r²SCAN+rVV10 with HSE06 band edges run on AlSb in F-43m, interstitial Ni (remark: a lower state may be missing; a charge may not be stable) finished: lowest charge state that is stable = -2 e
r²SCAN with HSE06 band edges run on alpha-AlF3 in R-3c, interstitial Cl atom (remark: a lower state may be missing; the guest may have taken a host atom's site) finished: lowest charge state that is stable = -1 e
DD-RSH-CAM run on Si2ON2 in Cmc21, Cu on Si's site (remark: a charge may not be stable; this method missed its lab check) finished: lowest charge state that is stable = -3 e
DD-RSH-CAM run on zinc-blende GaSb in F-43m, interstitial Ta (remark: a lower state may be missing; a charge may not be stable; this method missed its lab check) finished: lowest charge state that is stable = -1 e
DD-RSH-CAM run on zinc-blende Ge0.5Si0.5 in F-43m, substitutional Li on the Si site (remark: a further charge may be stable) finished: lowest charge state that is stable = -2 e
r²SCAN+rVV10 with HSE06 band edges run on monoclinic As2Se3 in P21/c, Mg on As's site, on the 4e site with 3 Se neighbours at a mean 2.42 Å (remark: a further charge may be stable; this method missed its lab check) finished: lowest charge state that is stable = -1 e
DD-RSH-CAM run on γ-InSe, interstitial Al atom (remark: a lower state may be missing; a further charge may be stable; this method missed its lab check) finished: lowest charge state that is stable = 0.00 e
hybrid DFT (HSE06) run on corundum-type Ga2O3, interstitial As atom (remark: a lower state may be missing; this method missed its lab check) finished: lowest charge state that is stable = 0.00 e
r²SCAN with HSE06 band edges run on AlN, substitutional Ir on the Al site (remark: a charge may not be stable) finished: lowest charge state that is stable = -4 e
hybrid DFT (HSE06) run on anatase TiO2 in I41/amd, interstitial Ar atom (remark: the carriers may be the host's own; a lower state may be missing; this method missed its lab check) finished: lowest charge state that is stable = 0.00 e
hybrid DFT (HSE06) run on B-Ta2O5, substitutional Pt on the Ta site (remark: a further charge may be stable) finished: lowest charge state that is stable = -3 e
hybrid DFT (HSE06) run on ordered Hf0.5Zr0.5O2 in P21, substitutional Cr on the Hf site, an ordered alloy (remark: a charge may not be stable; a further charge may be stable; this method missed its lab check) finished: lowest charge state that is stable = -2 e
r²SCAN+rVV10 with HSE06 band edges run on alpha-GeTe in R3m, B on Ge's site (remark: a charge may not be stable; this method missed its lab check) finished: lowest charge state that is stable = -1 e
hybrid DFT (HSE06) run on orthorhombic Sb2Se3 in Pnma, Ga on Sb's site, on the 4c site with 5 Se neighbours at a mean 2.84 Å (remark: a further charge may be stable; a charge may not be stable; a lower state may be missing) finished: lowest charge state that is stable = -2 e
DD-RSH-CAM run on Al3YN4 in Cm, interstitial F atom, an ordered alloy (remark: a lower state may be missing; a further charge may be stable; this method missed its lab check) finished: lowest charge state that is stable = -1 e
r²SCAN+rVV10 with HSE06 band edges run on cadmoselite (CdSe), interstitial Si atom (remark: a lower state may be missing; a further charge may be stable) finished: lowest charge state that is stable = 0.00 e
hybrid DFT (HSE06) run on monoclinic HfO2, interstitial N atom (remark: a lower state may be missing; the guest may have taken a host atom's site; a further charge may be stable; this method missed its lab check) finished: lowest charge state that is stable = -3 e
DD-RSH-CAM run on 2H-MoSe2 in P63/mmc, Ti on Mo's site (remark: this method missed its lab check) finished: lowest charge state that is stable = -2 e
DD-RSH-CAM run on α-Al2O3, substitutional Hf on the Al site (remark: a charge may not be stable; a further charge may be stable; this method missed its lab check) finished: lowest charge state that is stable = -5 e
DD-RSH-CAM run on wurtzite CdS, substitutional W on the Cd site finished: lowest charge state that is stable = 0.00 e
hybrid DFT (HSE06) run on YAG (Al5Y3O12), substitutional Cl on the O site (remark: a lower state may be missing; the carriers may be the host's own; a charge may not be stable; a further charge may be stable; this method missed its lab check) finished: lowest charge state that is stable = -1 e
hybrid DFT (HSE06) run on diamond-cubic Ge in Fd-3m, S on Ge's site (remark: this method missed its lab check) finished: lowest charge state that is stable = 0.00 e
DD-RSH-CAM run on cubic BAs in F-43m, interstitial Ti atom (remark: a lower state may be missing; this method missed its lab check) finished: lowest charge state that is stable = -1 e
hybrid DFT (HSE06) run on B4C in Cm, interstitial As (remark: a lower state may be missing; a further charge may be stable; this method missed its lab check) finished: lowest charge state that is stable = -3 e